DFT results

[PET-OMat-S (machine-learned potential)] AgW3 (Immm): lowest zone-centre optic mode frequency (negative when imaginary) = 83.92 1/cm
[HSE06 hybrid DFT] Zr2MoN (Immm): lowest zone-centre optic mode frequency (negative when imaginary) = 131.0 1/cm
[r2SCAN meta-GGA] AuSnSb (F-43m): lowest zone-centre optic mode frequency (negative when imaginary) = 76.06 1/cm
[HSE06 hybrid DFT] In3Al2P3As2 (R3m), at 3 GPa: lowest zone-centre optic mode frequency (negative when imaginary) = 38.10 1/cm
[HSE06 hybrid DFT] Sn3Pb3SeS5 (Cm), +1.5% biaxial strain parallel to (100): lowest zone-centre optic mode frequency (negative when imaginary) = 37.77 1/cm
[HSE12s] AuWZr2 (Fm-3m): lowest zone-centre optic mode frequency (negative when imaginary) = 117.8 1/cm
[PET-MAD-S 1.6 (machine-learned potential)] Al2Ga2PN3 (R3m): lowest zone-centre optic mode frequency (negative when imaginary) = 87.67 1/cm
[DFT (PBEsol)] Be2Zn2TeSe3 (Pm), +1% biaxial strain in the (100) plane: lowest zone-centre optic mode frequency (negative when imaginary) = 52.08 1/cm, average high-frequency dielectric constant = 7.128, direction-averaged n(0) = 2.670
[HSE06 hybrid DFT] CdZr2Mg2 (I4/mmm): lowest zone-centre optic mode frequency (negative when imaginary) = 96.28 1/cm
[PET-MAD-S 1.6 (machine-learned potential)] NiGe (P4/nmm): lowest zone-centre optic mode frequency (negative when imaginary) = 109.1 1/cm
[DFT (PBEsol)] LuTaS4 (P2/c): lowest zone-centre optic mode frequency (negative when imaginary) = 65.85 1/cm
[DFT (PBEsol)] Ca6ZrSe8 (Fm-3m): lowest zone-centre optic mode frequency (negative when imaginary) = 73.20 1/cm
[PET-OMat-S+D3(BJ) (machine-learned potential)] Mg3Zn5S5Se3 (P3m1): lowest zone-centre optic mode frequency (negative when imaginary) = 27.55 1/cm
[DFT (PBEsol)] GaTiSc2C (P4/mmm): lowest zone-centre optic mode frequency (negative when imaginary) = 127.2 1/cm
[HSE06 hybrid DFT] BaSrTe2O6 (R-3): lowest zone-centre optic mode frequency (negative when imaginary) = 64.80 1/cm
[r2SCAN meta-GGA] Al4InP3As2 (R3m): lowest zone-centre optic mode frequency (negative when imaginary) = 50.93 1/cm, average high-frequency dielectric constant = 8.086, direction-averaged n(0) = 2.844, refractive index difference ne − no = 0.021
[r2SCAN meta-GGA] Al2PSb (Pmc21), uniaxially strained by -1.2% along [001]: lowest zone-centre optic mode frequency (negative when imaginary) = 57.32 1/cm
[PET-OMat-S (machine-learned potential)] Y6Co4NiPd (I4/mmm): lowest zone-centre optic mode frequency (negative when imaginary) = 64.77 1/cm
[r2SCAN meta-GGA] CaBi2SnO6 (R3), at 6 GPa: lowest zone-centre optic mode frequency (negative when imaginary) = 79.74 1/cm, average high-frequency dielectric constant = 5.235, direction-averaged n(0) = 2.288, refractive index difference ne − no = -0.073
[r2SCAN meta-GGA] GaInZn4O7 (P63/mmc), uniaxially strained by +3% along [1-100]: lowest zone-centre optic mode frequency (negative when imaginary) = 25.45 1/cm, average high-frequency dielectric constant = 4.177, direction-averaged n(0) = 2.044
[DFT (PBEsol)] Co3Si (Pm-3m), +1.5% biaxial strain parallel to (111): lowest zone-centre optic mode frequency (negative when imaginary) = 182.7 1/cm
[HSE06 hybrid DFT] Ni2ZnCa2 (Immm): lowest zone-centre optic mode frequency (negative when imaginary) = 93.84 1/cm
[MACE-MPA-0 (machine-learned potential)] Ni2Cu2Ti (I4/mmm): lowest zone-centre optic mode frequency (negative when imaginary) = 131.6 1/cm
[HSE06 hybrid DFT] In5PtBa (P4/mmm): lowest zone-centre optic mode frequency (negative when imaginary) = 43.50 1/cm